Simulation summary

Pd6Mg5Sc in P2/m was studied in r2SCAN meta-GGA, where its single-crystal elastic constant C46 equals 1.2 GPa. Within r2SCAN meta-GGA, Zn6Au2Ag in C2/m (remark: elastically unstable) is found to have a single-crystal elastic constant C46 of 32.1 GPa.